DFT results

SrAu<sub>3</sub>Al<sub>4</sub> in P4/mmm, tetragonal by r2SCAN meta-GGA -> absorption cross section per particle volume (C<sub>abs</sub>/V) for a small sphere immersed in water, 400 to 700 nm 26 μm²/μm³, absorption cross section per particle volume (C<sub>abs</sub>/V) for a small sphere immersed in water, 700 to 1350 nm 3.3 μm²/μm³
Y<sub>3</sub>AsP<sub>2</sub> in P-3m1, trigonal by r2SCAN meta-GGA -> absorption cross section per particle volume (C<sub>abs</sub>/V) for a small sphere immersed in water, 400 to 700 nm 12 μm²/μm³, absorption cross section per particle volume (C<sub>abs</sub>/V) for a small sphere immersed in water, 700 to 1350 nm 4.1 μm²/μm³
Sn<sub>5</sub>TeSe<sub>5</sub> in C2/m, monoclinic by r2SCAN+rVV10 -> absorption cross section per particle volume (C<sub>abs</sub>/V) for a small sphere immersed in water, 400 to 700 nm 10 μm²/μm³, absorption cross section per particle volume (C<sub>abs</sub>/V) for a small sphere immersed in water, 700 to 1350 nm 5.1 μm²/μm³
Ca3Mg in Pm-3m by r2SCAN meta-GGA -> absorption cross section per particle volume (C<sub>abs</sub>/V) for a small sphere immersed in water, 400 to 700 nm 66 μm²/μm³, absorption cross section per particle volume (C<sub>abs</sub>/V) for a small sphere immersed in water, 700 to 1350 nm 5.4 μm²/μm³
Ca<sub>3</sub>LaY<sub>2</sub>Te<sub>6</sub> in C2/m, monoclinic by r2SCAN+rVV10 -> absorption cross section per particle volume (C<sub>abs</sub>/V) for a small sphere immersed in water, 400 to 700 nm 7.1 μm²/μm³, absorption cross section per particle volume (C<sub>abs</sub>/V) for a small sphere immersed in water, 700 to 1350 nm 24 μm²/μm³
ScMoB<sub>2</sub> in Pmc2<sub>1</sub>, orthorhombic by r2SCAN meta-GGA -> absorption cross section per particle volume (C<sub>abs</sub>/V) for a small sphere immersed in water, 400 to 700 nm 12 μm²/μm³, absorption cross section per particle volume (C<sub>abs</sub>/V) for a small sphere immersed in water, 700 to 1350 nm 4.1 μm²/μm³
Sr2AgGa3Sn4 in P-4m2 by r2SCAN meta-GGA -> absorption cross section per particle volume (C<sub>abs</sub>/V) for a small sphere immersed in water, 400 to 700 nm 12 μm²/μm³, absorption cross section per particle volume (C<sub>abs</sub>/V) for a small sphere immersed in water, 700 to 1350 nm 4.9 μm²/μm³
NaAlSi in P4/nmm, tetragonal by r2SCAN meta-GGA -> absorption cross section per particle volume (C<sub>abs</sub>/V) for a small sphere immersed in water, 400 to 700 nm 2.7 μm²/μm³, absorption cross section per particle volume (C<sub>abs</sub>/V) for a small sphere immersed in water, 700 to 1350 nm 1.1 μm²/μm³
Hf2WIn in P4/mmm by r2SCAN meta-GGA -> absorption cross section per particle volume (C<sub>abs</sub>/V) for a small sphere immersed in water, 400 to 700 nm 8.9 μm²/μm³, absorption cross section per particle volume (C<sub>abs</sub>/V) for a small sphere immersed in water, 700 to 1350 nm 4.6 μm²/μm³
HfTiCuZn in F-43m, cubic by r2SCAN meta-GGA -> absorption cross section per particle volume (C<sub>abs</sub>/V) for a small sphere immersed in water, 400 to 700 nm 16 μm²/μm³, absorption cross section per particle volume (C<sub>abs</sub>/V) for a small sphere immersed in water, 700 to 1350 nm 5.9 μm²/μm³
BiInS2 in P21/m by r2SCAN+rVV10 -> absorption cross section per particle volume (C<sub>abs</sub>/V) for a small sphere immersed in water, 400 to 700 nm 7.2 μm²/μm³, absorption cross section per particle volume (C<sub>abs</sub>/V) for a small sphere immersed in water, 700 to 1350 nm 1.5 μm²/μm³
La<sub>4</sub>CoZn<sub>3</sub> in P4/mmm, tetragonal by r2SCAN meta-GGA -> absorption cross section per particle volume (C<sub>abs</sub>/V) for a small sphere immersed in water, 400 to 700 nm 18 μm²/μm³, absorption cross section per particle volume (C<sub>abs</sub>/V) for a small sphere immersed in water, 700 to 1350 nm 5.8 μm²/μm³
Ba<sub>6</sub>Ag<sub>5</sub>Ge in Immm, orthorhombic by r2SCAN meta-GGA -> absorption cross section per particle volume (C<sub>abs</sub>/V) for a small sphere immersed in water, 400 to 700 nm 23 μm²/μm³, absorption cross section per particle volume (C<sub>abs</sub>/V) for a small sphere immersed in water, 700 to 1350 nm 11 μm²/μm³
α-Nb<sub>2</sub>C in Pnma, orthorhombic by r2SCAN meta-GGA -> absorption cross section per particle volume (C<sub>abs</sub>/V) for a small sphere immersed in water, 400 to 700 nm 11 μm²/μm³, absorption cross section per particle volume (C<sub>abs</sub>/V) for a small sphere immersed in water, 700 to 1350 nm 4.0 μm²/μm³
Ta<sub>2</sub>Se in P4/nmm, tetragonal by r2SCAN+rVV10 -> absorption cross section per particle volume (C<sub>abs</sub>/V) for a small sphere immersed in water, 400 to 700 nm 15 μm²/μm³, absorption cross section per particle volume (C<sub>abs</sub>/V) for a small sphere immersed in water, 700 to 1350 nm 4.4 μm²/μm³
In<sub>4</sub>Ga in P4/nbm, tetragonal by r2SCAN meta-GGA -> absorption cross section per particle volume (C<sub>abs</sub>/V) for a small sphere immersed in water, 400 to 700 nm 5.8 μm²/μm³, absorption cross section per particle volume (C<sub>abs</sub>/V) for a small sphere immersed in water, 700 to 1350 nm 1.3 μm²/μm³
Ni<sub>8</sub>Si<sub>2</sub>As in Immm, orthorhombic by r2SCAN meta-GGA -> absorption cross section per particle volume (C<sub>abs</sub>/V) for a small sphere immersed in water, 400 to 700 nm 22 μm²/μm³, absorption cross section per particle volume (C<sub>abs</sub>/V) for a small sphere immersed in water, 700 to 1350 nm 4.3 μm²/μm³
Mn<sub>3</sub>Fe in P4/mmm, tetragonal by r2SCAN meta-GGA -> absorption cross section per particle volume (C<sub>abs</sub>/V) for a small sphere immersed in water, 400 to 700 nm 12 μm²/μm³, absorption cross section per particle volume (C<sub>abs</sub>/V) for a small sphere immersed in water, 700 to 1350 nm 2.7 μm²/μm³
Au<sub>2</sub>GaBi in C2/m, monoclinic by r2SCAN meta-GGA -> absorption cross section per particle volume (C<sub>abs</sub>/V) for a small sphere immersed in water, 400 to 700 nm 10 μm²/μm³, absorption cross section per particle volume (C<sub>abs</sub>/V) for a small sphere immersed in water, 700 to 1350 nm 1.9 μm²/μm³
Au<sub>2</sub>TiAl in Fm-3m, cubic by r2SCAN meta-GGA -> absorption cross section per particle volume (C<sub>abs</sub>/V) for a small sphere immersed in water, 400 to 700 nm 12 μm²/μm³, absorption cross section per particle volume (C<sub>abs</sub>/V) for a small sphere immersed in water, 700 to 1350 nm 7.2 μm²/μm³
AuTiS<sub>2</sub> in R-3m, rhombohedral by r2SCAN meta-GGA -> absorption cross section per particle volume (C<sub>abs</sub>/V) for a small sphere immersed in water, 400 to 700 nm 16 μm²/μm³, absorption cross section per particle volume (C<sub>abs</sub>/V) for a small sphere immersed in water, 700 to 1350 nm 9.0 μm²/μm³
Y2IrAgAl4 in Amm2 by r2SCAN meta-GGA -> absorption cross section per particle volume (C<sub>abs</sub>/V) for a small sphere immersed in water, 400 to 700 nm 17 μm²/μm³, absorption cross section per particle volume (C<sub>abs</sub>/V) for a small sphere immersed in water, 700 to 1350 nm 5.2 μm²/μm³
ScRhPd<sub>2</sub> in P4/mmm, tetragonal by r2SCAN meta-GGA -> absorption cross section per particle volume (C<sub>abs</sub>/V) for a small sphere immersed in water, 400 to 700 nm 11 μm²/μm³, absorption cross section per particle volume (C<sub>abs</sub>/V) for a small sphere immersed in water, 700 to 1350 nm 5.8 μm²/μm³
Ba<sub>2</sub>IrAgN in P4/mmm, tetragonal by r2SCAN+rVV10 -> absorption cross section per particle volume (C<sub>abs</sub>/V) for a small sphere immersed in water, 400 to 700 nm 20 μm²/μm³, absorption cross section per particle volume (C<sub>abs</sub>/V) for a small sphere immersed in water, 700 to 1350 nm 6.6 μm²/μm³